Calculated properties

Task: estimate the r²SCAN+D3(BJ) result for BiBr3 [P21/c] (uniaxial strain ε = +1% along [010]) (remark: doubtful).
Answer: hole effective mass (harmonic mean over directions) 2.469 m₀

Q: What does SevenNet-0 (machine-learned potential) give for Pb2AuCuS2F2 [P-4m2]?
A: The V/N is 18.3 A^3/atom.

Task: estimate the PBEsol result for Ba6SnO8 [Fm-3m] ((001) in-plane biaxial strain of +3%).
Answer: average in-plane stress (σxx + σyy)/2 (tensile > 0) 3.895 GPa

Q: What does PBEsol give for Ga4NP2As [Cm] (under uniaxial strain of +3% in the [001] direction, other dimensions fixed)?
A: The ΔE vs. the undeformed cell is 8.486 meV atom⁻¹ and the uniaxial tensile stress (negative in compression) is 4.912 GPa.

Task: estimate the rVV10 result for C8H9N3O2Se2 [P-1].
Answer: Voigt–Reuss–Hill shear modulus 6.59 GPa, Hill-averaged Young's modulus 17.30 GPa and Poisson's ratio (Hill) 0.314

Task: estimate the r2SCAN result for a two-dimensional (2D) nanosheet of TiCl3.
Answer: E_vac − E_VBM 5.70 eV

Task: estimate the r²SCAN+D3(BJ) result for SiI3F [Pnma] (at 4.5 GPa) (remark: doubtful).
Answer: conduction-band effective mass 0.73 m₀

Q: What does EAM (force field) give for CoCu2Ti4 [R-3m] (remark: doubtful: it relaxed to a cell whose proportions differ from the given one's by over 8%)?
A: The second-order elastic constant C44 is 36.77 GPa, the Poisson's ratio (Hill) is 0.347, the speed of sound (longitudinal, polycrystalline) is 5.112 km s⁻¹, the S-wave velocity of the polycrystalline material is 2.472 km s⁻¹ and the elastic-constant Debye temperature TD is 333.6 K.

Q: What does r2SCAN give for Y6AsBi3Sb2 [C2] (-1.5% uniaxial strain along [100])?
A: The longest Sb bond length in the first coordination shell is 3.156 Å and the mean strain normal to the load axis is 0.430 %.

Q: What does PBEsol give for Al2CsAgO4 [P-6m2]?
A: The V/N is 13.0 A^3/atom.

Q: What does r²SCAN+rVV10 give for HfZrSiO6 [P3m1] (remark: doubtful)?
A: The hole effective mass (harmonic mean over directions) is 1.410 m₀.

Q: What does EAM (force field) give for Fe4Pd4Ni [I4/mmm]?
A: The V/N is 13.1 A^3/atom.

Task: estimate the PBEsol result for MgSc2GeO6 [P-6m2].
Answer: calculated bandgap energy 1.57 eV

Q: What does rVV10 give for Kr [Fm-3m]?
A: The V/N is 42.3 A^3/atom.

Q: What does r2SCAN give for ZrCrSi4C6 [Pmm2]?
A: The magnetic moment per atom is 0.16 μB per atom.

Q: What does PBEsol give for AuRhGeS4 [Imma] ((100) in-plane biaxial strain of -2.25%) (remark: doubtful: two programs disagree under PBEsol)?
A: The ΔE vs. the undeformed cell is 10.32 meV atom⁻¹.

Task: estimate the WC result for L21 VCo2Ga.
Answer: density of states within about 0.2 eV of the Fermi energy 0.479 states/eV per atom, average Fermi velocity 2.418 10⁵ m/s, spin polarization ratio near the Fermi energy 85.97 % and largest single-site spin moment (m_max) 0.901 Bohr magnetons

Q: What does optPBE-vdW give for Hf3ZrPd4Ge4 [Cm] (uniaxial strain ε = +1% along [100])?
A: The calculated bandgap energy is 0.00 eV.

Q: What does DD-RSH-CAM give for NaLiPb2Cl6 [R3] (in the NaLiSn2Cl6 lattice)?
A: The calculated bandgap energy is 5.78 eV.

Task: estimate the HSE06 result for CsBe2I5 [C2].
Answer: conduction-band effective mass 0.41 m₀

Q: What does r2SCAN give for EuCd [Pnma]?
A: The bulk modulus B0 is 28 GPa.

Task: estimate the MACE-MPA-0+D3(BJ) (machine-learned potential) result for Ge4RuP4 [P1] (under uniaxial strain of -2.25% in the [100] direction, other dimensions fixed).
Answer: ΔE vs. the undeformed cell 4.578 meV atom⁻¹ and uniaxial tensile stress (negative in compression) -3.708 GPa

Task: estimate the HSE06 result for BaSrTl4Se4 [P2/m].
Answer: calculated minimum direct band gap 1.922 eV and hole effective mass (harmonic mean over directions) 0.322 m₀

Q: What does WC give for D022 VPt3 [I4/mmm]?
A: The density of states within about 0.2 eV of the Fermi energy is 0.938 states/eV per atom, the average Fermi velocity is 3.095 10⁵ m/s, the spin polarization ratio near the Fermi energy is 29.82 % and the largest single-site spin moment (m_max) is 0.603 Bohr magnetons.
In experiments on VPt3 (phase not stated), the ordered moment is 1 μB (for V, 1.7 K, atomically ordered).

Q: What does RPA@r²SCAN give for Pd2CuSn [P4/mmm] (remark: doubtful: it includes the strain energy of another functional's geometry)?
A: The E_form is -0.45 eV atom⁻¹.

Task: estimate the MS0 result for SrPd2SnP [I4mm] (remark: doubtful: it includes the strain energy of another functional's geometry).
Answer: E_form -0.77 eV atom⁻¹

Task: estimate the PBEsol result for Ti3Sn [Cmcm].
Answer: V/N 17.3 A^3/atom

Task: estimate the LDA result for NbAg2 [P6/mmm].
Answer: V/N 16.3 A^3/atom

Task: estimate the r2SCAN result for BaSrRh2O6 [P3m1].
Answer: V/N 14.0 A^3/atom

Q: What does SevenNet-0 (machine-learned potential) give for PdNi7Ge4 [P-3m1]?
A: The second-order elastic constant C11 is 199.5 GPa, the second-order elastic constant C12 is 202.6 GPa, the second-order elastic constant C13 is 108.1 GPa, the second-order elastic constant C33 is 185.9 GPa and the second-order elastic constant C44 is 15.86 GPa.

Q: What does SevenNet-l3i5 (machine-learned potential) give for Cu6ZnO8 [Fm-3m]?
A: The bulk modulus B0 is 141 GPa.

Task: estimate the PBEsol+D3(BJ) result for MgCdZnHgTe4 [Pmm2].
Answer: V/N 31.0 A^3/atom